First-principles data

[r²SCAN with spin–orbit coupling] C12H17NO4 in C2/c: spin-orbit-induced spin splitting in the valence band = 0.00 meV, coefficient α of the SOC-induced valence-band spin splitting = 0.00 eV Å, conduction-band spin splitting = 0.00 meV, coefficient α of the linear-in-k spin splitting in the conduction band = 0.00 eV Å
[r²SCAN with spin–orbit coupling] K4Nb2O7 in C2/m, no. 12: spin-orbit-induced spin splitting in the valence band = 0.00 meV, coefficient α of the SOC-induced valence-band spin splitting = 0.00 eV Å, conduction-band spin splitting = 0.00 meV, coefficient α of the linear-in-k spin splitting in the conduction band = 0.00 eV Å
[r²SCAN with spin–orbit coupling] SnGe3O8 in Immm, no. 71: spin-orbit-induced spin splitting in the valence band = 0.00 meV, coefficient α of the SOC-induced valence-band spin splitting = 0.00 eV Å, conduction-band spin splitting = 0.00 meV, coefficient α of the linear-in-k spin splitting in the conduction band = 0.00 eV Å
[r²SCAN with spin–orbit coupling] KNaCeF6 in P-3, no. 147: spin-orbit-induced spin splitting in the valence band = 0.00 meV, coefficient α of the SOC-induced valence-band spin splitting = 0.00 eV Å, conduction-band spin splitting = 0.00 meV, coefficient α of the linear-in-k spin splitting in the conduction band = 0.00 eV Å
[r²SCAN with spin–orbit coupling] MgNb2Ir3Sb3 in Cc: spin-orbit-induced spin splitting in the valence band = 60 meV, conduction-band spin splitting = 0.00 meV, coefficient α of the linear-in-k spin splitting in the conduction band = 0.08 eV Å
[r²SCAN with spin–orbit coupling] LiTlZrBr6 in P-31c, no. 163: spin-orbit-induced spin splitting in the valence band = 0.00 meV, coefficient α of the SOC-induced valence-band spin splitting = 0.00 eV Å, conduction-band spin splitting = 0.00 meV, coefficient α of the linear-in-k spin splitting in the conduction band = 0.00 eV Å
[r²SCAN with spin–orbit coupling] K3La2YS6 in C2/m, no. 12: spin-orbit-induced spin splitting in the valence band = 0.00 meV, coefficient α of the SOC-induced valence-band spin splitting = 0.00 eV Å, conduction-band spin splitting = 0.00 meV, coefficient α of the linear-in-k spin splitting in the conduction band = 0.00 eV Å
[r²SCAN with spin–orbit coupling] NaLiB4O7 (lithium sodium tetraborate) in Fdd2, no. 43: spin-orbit-induced spin splitting in the valence band = 0.00 meV, conduction-band spin splitting = 0.00 meV
[r²SCAN with spin–orbit coupling] TlY(AsO4)2 in I-4m2: spin-orbit-induced spin splitting in the valence band = 0.00 meV, conduction-band spin splitting = 0.00 meV
[r²SCAN with spin–orbit coupling] YBO3 (yttrium borate) in Cmcm, no. 63: spin-orbit-induced spin splitting in the valence band = 0.00 meV, coefficient α of the SOC-induced valence-band spin splitting = 0.00 eV Å, conduction-band spin splitting = 0.00 meV, coefficient α of the linear-in-k spin splitting in the conduction band = 0.00 eV Å
[r²SCAN with spin–orbit coupling] C14H18O8 in P21, no. 4: spin-orbit-induced spin splitting in the valence band = 0.00 meV, conduction-band spin splitting = 0.00 meV
[r²SCAN with spin–orbit coupling] ZrGeTe3Se in Cmc21, no. 36: spin-orbit-induced spin splitting in the valence band = 18 meV, coefficient α of the SOC-induced valence-band spin splitting = 0.42 eV Å, conduction-band spin splitting = 0.00 meV, coefficient α of the linear-in-k spin splitting in the conduction band = 0.07 eV Å
[r²SCAN with spin–orbit coupling] Sr2BN2I in P21/m, no. 11: spin-orbit-induced spin splitting in the valence band = 0.00 meV, coefficient α of the SOC-induced valence-band spin splitting = 0.00 eV Å, conduction-band spin splitting = 0.00 meV, coefficient α of the linear-in-k spin splitting in the conduction band = 0.00 eV Å
[r²SCAN with spin–orbit coupling] InTeSe in P21/c, no. 14: spin-orbit-induced spin splitting in the valence band = 0.00 meV, coefficient α of the SOC-induced valence-band spin splitting = 0.00 eV Å, conduction-band spin splitting = 0.00 meV, coefficient α of the linear-in-k spin splitting in the conduction band = 0.00 eV Å
[r²SCAN with spin–orbit coupling] CsRbGa2As2O7 in Imm2, no. 44: spin-orbit-induced spin splitting in the valence band = 1 meV, conduction-band spin splitting = 0.00 meV
[r²SCAN with spin–orbit coupling] RbKZnF4 in I4mm, no. 107: spin-orbit-induced spin splitting in the valence band = 0.00 meV, conduction-band spin splitting = 0.00 meV
[r²SCAN with spin–orbit coupling] RbLiPbCl4 in P21/m, no. 11: spin-orbit-induced spin splitting in the valence band = 0.00 meV, coefficient α of the SOC-induced valence-band spin splitting = 0.00 eV Å, conduction-band spin splitting = 0.00 meV, coefficient α of the linear-in-k spin splitting in the conduction band = 0.00 eV Å
[r²SCAN with spin–orbit coupling] Fr2LuAgBr6 in Fm-3m, no. 225: spin-orbit-induced spin splitting in the valence band = 0.00 meV, coefficient α of the SOC-induced valence-band spin splitting = 0.00 eV Å, conduction-band spin splitting = 0.00 meV, coefficient α of the linear-in-k spin splitting in the conduction band = 0.00 eV Å
[r²SCAN with spin–orbit coupling] RbK3(SeO4)2 in P-3m1: spin-orbit-induced spin splitting in the valence band = 0.00 meV, coefficient α of the SOC-induced valence-band spin splitting = 0.00 eV Å, conduction-band spin splitting = 0.00 meV, coefficient α of the linear-in-k spin splitting in the conduction band = 0.00 eV Å
[r²SCAN with spin–orbit coupling] K2SiO3 (potassium metasilicate) in P21/c, no. 14: spin-orbit-induced spin splitting in the valence band = 0.00 meV, coefficient α of the SOC-induced valence-band spin splitting = 0.00 eV Å, conduction-band spin splitting = 0.00 meV, coefficient α of the linear-in-k spin splitting in the conduction band = 0.00 eV Å
[r²SCAN with spin–orbit coupling] CsRbS2 in Pnma: spin-orbit-induced spin splitting in the valence band = 0.00 meV, coefficient α of the SOC-induced valence-band spin splitting = 0.00 eV Å, conduction-band spin splitting = 0.00 meV, coefficient α of the linear-in-k spin splitting in the conduction band = 0.00 eV Å
[r²SCAN with spin–orbit coupling] Ba8Sr3CaW4O24 in P-1, no. 2: spin-orbit-induced spin splitting in the valence band = 0.00 meV, coefficient α of the SOC-induced valence-band spin splitting = 0.00 eV Å, conduction-band spin splitting = 0.00 meV, coefficient α of the linear-in-k spin splitting in the conduction band = 0.00 eV Å
[r²SCAN with spin–orbit coupling] TcO3Cl in P21/c, no. 14: spin-orbit-induced spin splitting in the valence band = 0.00 meV, coefficient α of the SOC-induced valence-band spin splitting = 0.00 eV Å, conduction-band spin splitting = 0.00 meV, coefficient α of the linear-in-k spin splitting in the conduction band = 0.00 eV Å
[r²SCAN with spin–orbit coupling] TlAg2AuF8 in P-1, no. 2: spin-orbit-induced spin splitting in the valence band = 0.00 meV, coefficient α of the SOC-induced valence-band spin splitting = 0.00 eV Å, conduction-band spin splitting = 0.00 meV, coefficient α of the linear-in-k spin splitting in the conduction band = 0.00 eV Å
[r²SCAN with spin–orbit coupling] Ba3Zn2(BO3)3F in Pnma, no. 62: spin-orbit-induced spin splitting in the valence band = 0.00 meV, coefficient α of the SOC-induced valence-band spin splitting = 0.00 eV Å, conduction-band spin splitting = 0.00 meV, coefficient α of the linear-in-k spin splitting in the conduction band = 0.00 eV Å
[r²SCAN with spin–orbit coupling] CsRb2KCl4 in P2/m, no. 10: spin-orbit-induced spin splitting in the valence band = 0.00 meV, coefficient α of the SOC-induced valence-band spin splitting = 0.00 eV Å, conduction-band spin splitting = 0.00 meV, coefficient α of the linear-in-k spin splitting in the conduction band = 0.00 eV Å
[r²SCAN with spin–orbit coupling] FrH2I in Pmmn, no. 59: spin-orbit-induced spin splitting in the valence band = 0.00 meV, coefficient α of the SOC-induced valence-band spin splitting = 0.00 eV Å, conduction-band spin splitting = 0.00 meV, coefficient α of the linear-in-k spin splitting in the conduction band = 0.00 eV Å
[r²SCAN with spin–orbit coupling] C7H12ClNO6 in P-1, no. 2: spin-orbit-induced spin splitting in the valence band = 0.00 meV, coefficient α of the SOC-induced valence-band spin splitting = 0.00 eV Å, conduction-band spin splitting = 0.00 meV, coefficient α of the linear-in-k spin splitting in the conduction band = 0.00 eV Å
[r²SCAN with spin–orbit coupling] Ba2MgAs2 in P21/c, no. 14: spin-orbit-induced spin splitting in the valence band = 0.00 meV, coefficient α of the SOC-induced valence-band spin splitting = 0.00 eV Å, conduction-band spin splitting = 0.00 meV, coefficient α of the linear-in-k spin splitting in the conduction band = 0.00 eV Å
[r²SCAN with spin–orbit coupling] CoAsTe in Pbca, no. 61: spin-orbit-induced spin splitting in the valence band = 0.00 meV, coefficient α of the SOC-induced valence-band spin splitting = 0.00 eV Å, conduction-band spin splitting = 0.00 meV, coefficient α of the linear-in-k spin splitting in the conduction band = 0.00 eV Å
[r²SCAN with spin–orbit coupling] Hg3S2 in Fdd2, no. 43: spin-orbit-induced spin splitting in the valence band = 2 meV, conduction-band spin splitting = 14 meV
[r²SCAN with spin–orbit coupling] Cs2W3O9(TeO3) in P63: spin-orbit-induced spin splitting in the valence band = 21 meV, coefficient α of the SOC-induced valence-band spin splitting = 0.09 eV Å, conduction-band spin splitting = 7 meV, coefficient α of the linear-in-k spin splitting in the conduction band = 0.18 eV Å